First-principles data

ZnSnBi$_{2}$ (space group I$\bar{4}$2d), (110) surface, 9.1 Å thick
functional: optB86b-vdW
remark: doubtful: it includes the strain energy of another functional's geometry
surface energy per unit area: 0.48 J/m^2

vanadium metal (V) (space group Im$\bar{3}$m), (111) surface, 16.2 Å thick
functional: r2SCAN+D3(BJ)
surface energy per unit area: 3.60 J/m^2
experiment: V (bcc, Im-3m): mean surface energy 2.5 J/m²